First-principles data

half-Heusler ErPdSb / DFT (r2SCAN) / volume: 23 Å³ per atom
PrEu [P-6m2] / DFT (r2SCAN) / volume: 38 Å³ per atom
cristobalite-type boron arsenate [I-4, no. 82] / r²SCAN for the defects, against the other code's G0W0 band edges / p-type doping limit above G0W0's valence-band top: 2.61 eV / n-type doping limit below G0W0's conduction-band bottom: 1.84 eV
triclinic Hg4Mg4NP15Si8 [P1, no. 1] / r²SCANh / formation energy: -0.3 eV per atom
Cd3V2O8 [P21] / DFT (r2SCAN) / volume: 14 Å³ per atom
Bi2Mo3O12 [P21/c] / DFT (r2SCAN) / net magnetic moment: 0.0 μB per atom
orthorhombic O5Sc2Sr2 [Cmce, no. 64] / hybrid DFT (HSE06) / computed least direct gap: 4.94 eV / computed band gap with spin-orbit coupling: 4.89 eV / density: 5.03 g/cm³ / energy above competing phases: 212 meV/atom
Ni2Pd [Immm] / DFT (r2SCAN) / net magnetic moment: 0.6 μB per atom
monoclinic B2Cu2SSe3 [C2, no. 5] / hybrid DFT (HSE06) / volume: 16 Å³ per atom
Ca7Ni12WO32 [P1] / r²SCAN+U / volume: 11 Å³ per atom
tetragonal CN4Ti8 [P-4m2, no. 115] / DFT (r2SCAN) / shear modulus: 111 GPa / Young's modulus: 285 GPa
orthorhombic O3SmV / r²SCAN+U+rVV10 / shear modulus: 87 GPa / Young's modulus: 229 GPa